Calculated properties

Formula	System	Functional	Remark	Oxygen-17 quadrupolar coupling C_Q [MHz]
InGaZnO4 in the amorphous phase	O atom (bonded to 1 In and 2 Zn; to 1 In and 3 Zn without the defect; 3.70 Å from the defect) at an O vacancy (charge 0; the missing O was bonded to 1 Ga and 2 Zn; nearest metals Zn at 1.6 Å, Ga at 1.7 Å, Zn at 1.8 Å, Zn at 2.7 Å and Zn at 3.3 Å)	LAK on r²SCAN geometries	such values missed their lab check; a learned potential made the glass	4.45